Q: What does r2SCAN + a Boltzmann size-effect model give for tetragonal ZrCo2Si2 (space group I4/mmm) ((110) top surface, current in that plane and perpendicular to [1-10], single crystal with fully diffuse surfaces) (remark: not checked against measurements; its bulk resistivity comes from a calculation that missed its lab check)?
A: The ρ(295 K) of a square wire, w = h = 5 nm is 20.6 micro-ohm cm, the ρ(295 K) of a square wire, w = h = 10 nm is 14.1 micro-ohm cm and the ρ(295 K) of a square wire, w = h = 20 nm is 10.7 micro-ohm cm.

Task: estimate the RPBE + a Boltzmann size-effect model result for L12 ScPd3 (averaged over orientations, single crystal with fully diffuse surfaces) (remark: not checked against measurements; its bulk resistivity comes from a calculation that missed its lab check).
Answer: ρ(295 K) of a square wire, w = h = 5 nm 41.8 micro-ohm cm, ρ(295 K) of a square wire, w = h = 10 nm 27.7 micro-ohm cm, ρ(295 K) of a square wire, w = h = 20 nm 20.2 micro-ohm cm and ρ(295 K) of a square wire, w = h = 50 nm 15.5 micro-ohm cm

Task: estimate the r2SCAN + a Boltzmann size-effect model result for TaB (space group Cmcm) ((110) top surface, current along [001], single crystal with fully diffuse surfaces) (remark: not checked against measurements; its bulk resistivity comes from a calculation that missed its lab check).
Answer: ρ(295 K) of a square wire, w = h = 5 nm 33.7 micro-ohm cm, ρ(295 K) of a square wire, w = h = 10 nm 20.9 micro-ohm cm and ρ(295 K) of a square wire, w = h = 20 nm 14.2 micro-ohm cm

Task: estimate the r2SCAN + a Boltzmann size-effect model result for tetragonal YCo2B2 (space group I4/mmm) ((110) top surface, current in that plane and perpendicular to [1-10], single crystal with fully diffuse surfaces) (remark: not checked against measurements; its bulk resistivity comes from a calculation that missed its lab check).
Answer: ρ(295 K) of a square wire, w = h = 5 nm 28.2 micro-ohm cm, ρ(295 K) of a square wire, w = h = 10 nm 19.2 micro-ohm cm and ρ(295 K) of a square wire, w = h = 20 nm 14.3 micro-ohm cm

Q: What does r2SCAN + a Boltzmann size-effect model give for cuprostibite (Cu2Sb) ((001) top surface, current in that plane and perpendicular to [100], single crystal with fully diffuse surfaces) (remark: not checked against measurements; its bulk resistivity comes from a calculation that missed its lab check)?
A: The ρ(295 K) of a square wire, w = h = 5 nm is 29.3 micro-ohm cm, the ρ(295 K) of a square wire, w = h = 10 nm is 18.8 micro-ohm cm and the ρ(295 K) of a square wire, w = h = 20 nm is 13.5 micro-ohm cm.

Q: What does r2SCAN + a Boltzmann size-effect model give for orthorhombic MgAlSi (space group Pnma) (averaged over orientations, single crystal with fully diffuse surfaces) (remark: not checked against measurements; its bulk resistivity comes from a calculation that missed its lab check)?
A: The ρ(295 K) of a square wire, w = h = 5 nm is 63.7 micro-ohm cm, the ρ(295 K) of a square wire, w = h = 10 nm is 40.8 micro-ohm cm, the ρ(295 K) of a square wire, w = h = 20 nm is 29.1 micro-ohm cm and the ρ(295 K) of a square wire, w = h = 50 nm is 22.2 micro-ohm cm.

Q: What does PBEsol + a Boltzmann size-effect model give for hexagonal SrPd5 (space group P6/mmm) (averaged over orientations, single crystal with fully diffuse surfaces) (remark: not checked against measurements; its bulk resistivity comes from a calculation that missed its lab check)?
A: The ρ(295 K) of a square wire, w = h = 5 nm is 39.9 micro-ohm cm, the ρ(295 K) of a square wire, w = h = 10 nm is 28.9 micro-ohm cm, the ρ(295 K) of a square wire, w = h = 20 nm is 23.4 micro-ohm cm and the ρ(295 K) of a square wire, w = h = 50 nm is 20.2 micro-ohm cm.

Task: estimate the r2SCAN + a Boltzmann size-effect model result for CaZn5 (space group P6/mmm) ((10-11) top surface, current in that plane and perpendicular to [-12-10], single crystal with fully diffuse surfaces) (remark: not checked against measurements; its bulk resistivity comes from a calculation that missed its lab check).
Answer: ρ(295 K) of a square wire, w = h = 5 nm 42.8 micro-ohm cm, ρ(295 K) of a square wire, w = h = 10 nm 26.9 micro-ohm cm and ρ(295 K) of a square wire, w = h = 20 nm 19.0 micro-ohm cm

Q: What does r2SCAN + a Boltzmann size-effect model give for tetragonal MgIn (space group P4/mmm) ((001) top surface, current along [100], single crystal with fully diffuse surfaces) (remark: not checked against measurements; its bulk resistivity comes from a calculation that missed its lab check)?
A: The ρ(295 K) of a square wire, w = h = 5 nm is 14.3 micro-ohm cm, the ρ(295 K) of a square wire, w = h = 10 nm is 9.60 micro-ohm cm and the ρ(295 K) of a square wire, w = h = 20 nm is 7.28 micro-ohm cm.

Task: estimate the r2SCAN + a Boltzmann size-effect model result for antifluorite Rh2As (averaged over orientations, single crystal with fully diffuse surfaces) (remark: not checked against measurements; its bulk resistivity comes from a calculation that missed its lab check).
Answer: ρ(295 K) of a square wire, w = h = 5 nm 24.0 micro-ohm cm, ρ(295 K) of a square wire, w = h = 10 nm 14.3 micro-ohm cm, ρ(295 K) of a square wire, w = h = 20 nm 9.28 micro-ohm cm and ρ(295 K) of a square wire, w = h = 50 nm 6.25 micro-ohm cm

Task: estimate the r2SCAN + a Boltzmann size-effect model result for A15 Mo3Si ((110) top surface, current along [001], single crystal with fully diffuse surfaces) (remark: not checked against measurements; its bulk resistivity comes from a calculation that missed its lab check).
Answer: ρ(295 K) of a square wire, w = h = 5 nm 33.2 micro-ohm cm, ρ(295 K) of a square wire, w = h = 10 nm 22.8 micro-ohm cm and ρ(295 K) of a square wire, w = h = 20 nm 17.6 micro-ohm cm

Task: estimate the r2SCAN + a Boltzmann size-effect model result for hexagonal WC (space group P-6m2) ((10-10) top surface, current along [0001], single crystal with fully diffuse surfaces) (remark: not checked against measurements; its bulk resistivity comes from a calculation that missed its lab check).
Answer: ρ(295 K) of a square wire, w = h = 5 nm 53.8 micro-ohm cm, ρ(295 K) of a square wire, w = h = 10 nm 34.4 micro-ohm cm and ρ(295 K) of a square wire, w = h = 20 nm 23.8 micro-ohm cm

Q: What does r2SCAN + a Boltzmann size-effect model give for Heusler Ni2HfAl ((001) top surface, current along [110], single crystal with fully diffuse surfaces) (remark: not checked against measurements; its bulk resistivity comes from a calculation that missed its lab check)?
A: The ρ(295 K) of a square wire, w = h = 5 nm is 59.2 micro-ohm cm, the ρ(295 K) of a square wire, w = h = 10 nm is 48.2 micro-ohm cm and the ρ(295 K) of a square wire, w = h = 20 nm is 43.1 micro-ohm cm.

Q: What does r2SCAN + a Boltzmann size-effect model give for tetragonal Sc3MgRu2 (space group P4/mmm) ((110) top surface, current along [1-10], single crystal with fully diffuse surfaces) (remark: not checked against measurements; its bulk resistivity comes from a calculation that missed its lab check)?
A: The ρ(295 K) of a square wire, w = h = 5 nm is 38.8 micro-ohm cm, the ρ(295 K) of a square wire, w = h = 10 nm is 25.4 micro-ohm cm and the ρ(295 K) of a square wire, w = h = 20 nm is 18.7 micro-ohm cm.

Q: What does r2SCAN + a Boltzmann size-effect model give for beta′-AgZn (space group Pm-3m) ((110) top surface, current along [001], single crystal with fully diffuse surfaces) (remark: not checked against measurements; its bulk resistivity comes from a calculation that missed its lab check)?
A: The ρ(295 K) of a square wire, w = h = 5 nm is 18.9 micro-ohm cm, the ρ(295 K) of a square wire, w = h = 10 nm is 12.2 micro-ohm cm and the ρ(295 K) of a square wire, w = h = 20 nm is 8.70 micro-ohm cm.

Q: What does PBEsol + a Boltzmann size-effect model give for D022 VNi3 (space group I4/mmm) (averaged over orientations, single crystal with fully diffuse surfaces) (remark: not checked against measurements; its bulk resistivity comes from a calculation that missed its lab check)?
A: The ρ(295 K) of a square wire, w = h = 5 nm is 37.4 micro-ohm cm, the ρ(295 K) of a square wire, w = h = 10 nm is 25.4 micro-ohm cm, the ρ(295 K) of a square wire, w = h = 20 nm is 19.3 micro-ohm cm and the ρ(295 K) of a square wire, w = h = 50 nm is 15.8 micro-ohm cm.

Q: What does r2SCAN + a Boltzmann size-effect model give for purple plague (AuAl2) (averaged over orientations, single crystal with fully diffuse surfaces) (remark: not checked against measurements; its bulk resistivity comes from a calculation that missed its lab check)?
A: The ρ(295 K) of a square wire, w = h = 5 nm is 25.9 micro-ohm cm, the ρ(295 K) of a square wire, w = h = 10 nm is 15.9 micro-ohm cm, the ρ(295 K) of a square wire, w = h = 20 nm is 10.8 micro-ohm cm and the ρ(295 K) of a square wire, w = h = 50 nm is 7.77 micro-ohm cm.

Q: What does RPBE + a Boltzmann size-effect model give for LiIrIn2 (space group Fm-3m) (averaged over orientations, single crystal with fully diffuse surfaces) (remark: not checked against measurements; its bulk resistivity comes from a calculation that missed its lab check)?
A: The ρ(295 K) of a square wire, w = h = 5 nm is 30.3 micro-ohm cm, the ρ(295 K) of a square wire, w = h = 10 nm is 20.4 micro-ohm cm, the ρ(295 K) of a square wire, w = h = 20 nm is 15.4 micro-ohm cm and the ρ(295 K) of a square wire, w = h = 50 nm is 12.4 micro-ohm cm.

Task: estimate the r2SCAN + SOC + a Boltzmann size-effect model result for cubic Li2IrIn (space group F-43m) (averaged over orientations, single crystal with fully diffuse surfaces) (remark: not checked against measurements; its bulk resistivity comes from a calculation that missed its lab check).
Answer: ρ(295 K) of a square wire, w = h = 5 nm 32.0 micro-ohm cm, ρ(295 K) of a square wire, w = h = 10 nm 20.5 micro-ohm cm, ρ(295 K) of a square wire, w = h = 20 nm 14.7 micro-ohm cm and ρ(295 K) of a square wire, w = h = 50 nm 11.2 micro-ohm cm

Q: What does r2SCAN + a Boltzmann size-effect model give for MgCu2 Laves phase ((111) top surface, current along [10-1], single crystal with fully diffuse surfaces) (remark: not checked against measurements; its bulk resistivity comes from a calculation that missed its lab check)?
A: The ρ(295 K) of a square wire, w = h = 5 nm is 16.0 micro-ohm cm, the ρ(295 K) of a square wire, w = h = 10 nm is 10.6 micro-ohm cm and the ρ(295 K) of a square wire, w = h = 20 nm is 7.66 micro-ohm cm.

Q: What does r2SCAN + a Boltzmann size-effect model give for tetragonal Au2Be (space group I4/mmm) ((101) top surface, current along [010], single crystal with fully diffuse surfaces) (remark: not checked against measurements; its bulk resistivity comes from a calculation that missed its lab check)?
A: The ρ(295 K) of a square wire, w = h = 5 nm is 24.1 micro-ohm cm, the ρ(295 K) of a square wire, w = h = 10 nm is 16.3 micro-ohm cm and the ρ(295 K) of a square wire, w = h = 20 nm is 12.1 micro-ohm cm.

Task: estimate the r2SCAN + a Boltzmann size-effect model result for C54-TiSi2 ((001) top surface, current in that plane and perpendicular to [110], single crystal with fully diffuse surfaces, with a the shortest axis and c the longest) (remark: not checked against measurements; its bulk resistivity comes from a calculation that missed its lab check).
Answer: ρ(295 K) of a square wire, w = h = 5 nm 30.7 micro-ohm cm, ρ(295 K) of a square wire, w = h = 10 nm 20.7 micro-ohm cm and ρ(295 K) of a square wire, w = h = 20 nm 15.5 micro-ohm cm

Q: What does r2SCAN + a Boltzmann size-effect model give for trigonal Pd2In3 (space group P-3m1) ((11-20) top surface, current in that plane and perpendicular to [0001], single crystal with fully diffuse surfaces) (remark: not checked against measurements; its bulk resistivity comes from a calculation that missed its lab check)?
A: The ρ(295 K) of a square wire, w = h = 5 nm is 28.5 micro-ohm cm, the ρ(295 K) of a square wire, w = h = 10 nm is 18.2 micro-ohm cm and the ρ(295 K) of a square wire, w = h = 20 nm is 12.8 micro-ohm cm.

Task: estimate the r2SCAN + a Boltzmann size-effect model result for LiBi (space group P4/mmm) ((001) top surface, current in that plane and perpendicular to [100], single crystal with fully diffuse surfaces) (remark: not checked against measurements; its bulk resistivity comes from a calculation that missed its lab check).
Answer: ρ(295 K) of a square wire, w = h = 5 nm 16.0 micro-ohm cm, ρ(295 K) of a square wire, w = h = 10 nm 12.9 micro-ohm cm and ρ(295 K) of a square wire, w = h = 20 nm 11.4 micro-ohm cm